Calculated properties

At the r2SCAN ΔSCF level, the Pt_Si defect in 4H-silicon carbide (P63mc) (4H polytype, charge +2, on the Si site with 4 C at 1.89 to 1.90 Å, atom: Pt with 4 C at 2.00 to 2.03 Å, part of the defect) (remark: such values missed their lab check, which had only other elements) shows a Pt 4f core-level binding energy shift relative to interstitial Pt in charge state 0 of 2.41 eV, an initial-state term of ΔE_B(Pt 4f) (reference: interstitial Pt, defect charge 0) of 3.05 eV and a final-state screening term in ΔE_B(Pt 4f) relative to Pt_i(q = 0) of -0.64 eV.

At the r2SCAN meta-GGA level, a-La2O3/a-HfO2 interface with a nearby oxygen vacancy (1.5 Å deep in the a-La2O3 layer measured from interface 2, bonded to 1 Hf and 2 La) (remark: one site in one model; the glass itself may hold the carrier; the same calculation in HSE06 missed its lab check) shows an ε(+1/0) − E_VBM, a-La2O3 of 3.38 eV.

At the r2SCAN meta-GGA level, an O atom (bonded to 1 In and 2 Zn; 3.81 Å from the defect) at an O vacancy (charge +2; the missing O was bonded to 2 In and 2 Zn; nearest metals In at 2.2 Å, Zn at 2.2 Å, In at 2.3 Å, Zn at 2.8 Å and Zn at 3.4 Å) in a-InZnO (In:Zn = 1:2) (remark: such values missed their lab check; a learned potential made the glass) shows a ¹⁷O NMR quadrupolar coupling parameter C_Q of 4.45 MHz and an EFG asymmetry parameter η of 0.10.

According to optB86b-vdW on r2SCAN geometries, dissolved Ca in TiSi (titanium monosilicide) (Pnma) (rich limits from the elemental reference phases or the onset of spontaneous vacancy formation, neglecting secondary compound phases) (remark: the same calculation in r2SCAN missed its lab check; this route is in doubt) has an activation energy for Si-vacancy-mediated diffusion at equilibrium under Ti-rich conditions, referenced to the most stable site of 3.43 eV and an equilibrium activation energy Q for diffusion via Si vacancies in the Si-rich limit, measured from its lowest-energy site of 8.07 eV.

At the r2SCAN+rVV10 level, a 4-atom Al cluster on bare CoSi2(111), ending in a Si-Co-Si trilayer (unreacted with the surface) (remark: this method missed its lab check; the flat form isn't level) shows an energy difference between heaped or upright and flat-lying structures (former minus latter) of 2.34 eV.

At the r2SCAN+rVV10 level, the band of the O-H stretch of hydrogen-bonded OH bonded to Si (the lower in wavenumber of 2 such; 2 modes per cell) at the reacting site after the step Ge-O-H* + HfCl4 → Ge-O-HfCl3* + HCl (earlier: GeCl4 binds at O-H and loses Cl as HCl, then H2O replaces the grafted group's Cl with OH, releasing HCl (three times)) on hydroxylated α-cristobalite SiO2(101) (single silanols, 4.9 OH/nm²) (A_cell = 1.6 nm²) (remark: such values missed their lab check in r2SCAN+rVV10; the product may have lower forms; rough for a hydrogen-bonded group) shows a band position with Morse anharmonic correction of 3265 cm-1.

At the r2SCAN on HSE06 geometries level, Be_Al–Sc_Al in 2H-aluminum nitride (charge 0, spin 1/2, about C1 symmetry, nucleus: N with 3 Al at 1.88 to 1.89 Å, with the most spin) shows a C_Q(¹⁴N) of 5.39 MHz and a ∫(ρ↑ − ρ↓) dV over the atom's Voronoi cell of 0.733 electrons.

According to r2SCAN+rVV10, 6-atom Mn cluster on the Ta(110) surface (lowest in energy among the flat-lying isomers) (remark: its magnetic state differs between methods) has a minimum intra-cluster Mn-Mn bond length of 2.84 angstrom, a shortest distance to a surface Ta atom of 2.60 angstrom, a total Bader charge of the cluster of -0.38 e, a Σm_Hirshfeld over the cluster atoms (spin only) of 24.9 Bohr magnetons and a cluster–support adhesion energy, E_adh (gas-phase cluster fixed in the adsorbed geometry as reference, positive for binding) of 16.14 eV.